When rhombohedral Au₂Ag₆TeSe₃ (space group R3, No. 146) is calculated with r2SCAN+D4 (remark: doubtful: it includes the strain energy of another functional's geometry), the alloy formation enthalpy from the R32 parent compounds Ag₃AuSe₂ and Ag₃AuTe₂ is 1.420 meV per atom.